optB86b-vdW on r2SCAN geometries run on tetragonal Ru2Al3 (No. 139), vacancy-assisted Y migration, substitutional on the Ru site, paired with a Ru vacancy, chemical potentials limited by the elemental phases or spontaneous vacancy formation, competing compounds neglected (remark: the same calculation in r2SCAN missed its lab check; an upper bound; diffusion in real samples may be far faster) finished: activation energy for diffusion including vacancy formation in the ruthenium-rich limit = 4.71 eV, activation energy for diffusion including vacancy formation in the aluminum-rich limit = 3.04 eV